| Compound | Symmetry | System | Theory | Distance from Si to O (the 3 nearest O) [Å] | Stretching force constant between Si and O (the 3 nearest O) [eV/Å²] | Distance from Si to O (the 4th nearest O) [Å] | Stretching force constant between Si and O (the 4th nearest O) [eV/Å²] |
|---|---|---|---|---|---|---|---|
| wurtzite beryllia | P63mc | Be-site Si, in the q = +2 charge state | HSE06 | 1.63 | 24.6 | 1.64 | 22.8 |